Simulation summary

According to DFT (r2SCAN), Sc2HfZrN4 [P4/mmm] (1 + 1 superlattice) has a density of 7.456 g/cm³, a mean nearest-neighbour distance of 2.245 Å, a unit-cell edge length a of 3.199 Å, a unit-cell edge length c of 9.043 Å, an average distance from Hf to its 6 nearest neighbors of 2.248 Å and an average distance from Zr to its 6 nearest neighbors of 2.275 Å.